First-principles data

We ran rev-vdW-DF2 on the dissociation of adsorbed SiCl₂I into adsorbed SiClI and Cl on Si/Ti-terminated C54 TiSi₂(131) (a < b < c setting) (remark: this method missed its lab check; the saddle is mainly another motion than the bond's breaking; further bonds break past the saddle) and found that its activation barrier from the adsorbed reactant is 0.51 eV.

When CNH₂(ads) → CNH(ads) + H(ads) on Al-terminated RuAl(100) is calculated with optB88-vdW//rev-vdW-DF2 (remark: the same calculation in rev-vdW-DF2 missed its lab check), the activation barrier from the adsorbed reactant is 0.86 eV.

When the reaction Mo(N(CH3)2)3* → Mo(N(CH3)2)2* + N(CH3)2* on Mo(110) is calculated with RPBE//rev-vdW-DF2, the activation barrier from the adsorbed reactant is 0.50 eV.

We ran optB88-vdW//rev-vdW-DF2 on the reaction Rh(Me-amd)(CO)2* → Rh(Me-amd)(CO)* + CO* on Si-terminated MnP-type RhSi(011) (axes b < a < c) (Me-amd: N,N'-dimethylacetamidinate) (remark: the same calculation in rev-vdW-DF2 missed its lab check; the saddle has no imaginary mode on a rigid slab) and found that its activation barrier from the adsorbed reactant is 0.71 eV and its energy of the transition state relative to the gas-phase reactant is -2.90 eV.

When the dissociation step *N₂ → 2 *N on the (110) facet of CoSi₂ terminated by both Co and Si is calculated with optB88-vdW//rev-vdW-DF2 (remark: the same calculation in rev-vdW-DF2 missed its lab check; a much lower path may exist), the activation barrier from the adsorbed reactant is 1.82 eV and the energy of the transition state relative to the gas-phase reactant is 1.14 eV.

We ran RPBE//rev-vdW-DF2 on SiI₃CH₂CHCH₂* ⟶ SiI₂CH₂CHCH₂* + I* at the Si-terminated (011) facet of PtSi (lattice constants b < a < c) (remark: the barrier may be too low, as DFT didn't follow the whole path) and found that its activation barrier from the adsorbed reactant is 0.44 eV and its energy of the transition state relative to the gas-phase reactant is -0.13 eV.

We ran RPBE//rev-vdW-DF2 on the reaction CH2C(CH)OH* → CH2C(CH)O* + H* on Ru(10-15) and found that its activation barrier from the adsorbed reactant is 0.45 eV.

We ran optB88-vdW//rev-vdW-DF2 on the reaction CH3C(CH2)(CH3)NH2* → CH3C(CH2)CH3* + NH2* on N/Ti-terminated TiN(100) (remark: the same calculation in rev-vdW-DF2 missed its lab check) and found that its activation barrier from the adsorbed reactant is 0.81 eV.

When the reaction BHF2* → BF2* + H* on W(110) is calculated with optB88-vdW//rev-vdW-DF2 (remark: the same calculation in rev-vdW-DF2 missed its lab check), the activation barrier from the adsorbed reactant is 0.22 eV and the energy of the transition state relative to the gas-phase reactant is -0.93 eV.

When the reaction CH3NCH* → CH2NCH* + H* on Hf/N-terminated HfN(100) is calculated with RPBE//rev-vdW-DF2 (remark: the program warned about an electronic state), the activation barrier from the adsorbed reactant is 1.39 eV.

When the reaction CHCHCH* → CHCCH* + H* on Si-terminated hexagonal MoSi2(10-11) is calculated with optB88-vdW//rev-vdW-DF2 (remark: the same calculation in rev-vdW-DF2 missed its lab check), the activation barrier from the adsorbed reactant is 1.41 eV.

We ran RPBE//rev-vdW-DF2 on CHCO(a) → CCO(a) + H(a) on the Cu(111) facet and found that its activation barrier from the adsorbed reactant is 0.94 eV.